Calculated properties

When the O<sub>4</sub>Sn<sub>3</sub> (100) surface [Pbam, #55] (18.2 Å film) is calculated with r2SCAN, the calculated band gap E<sub>g</sub> is 1.14 eV. Experimentally, bulk O4Sn3 (phase not stated) has an optical gap of 2.73 eV (microwave-hydrothermal flower-like microspheres).
When PdRb<sub>2</sub>Se<sub>2</sub> [Immm, #71] is calculated with TASK, the calculated band gap E<sub>g</sub> is 1.38 eV.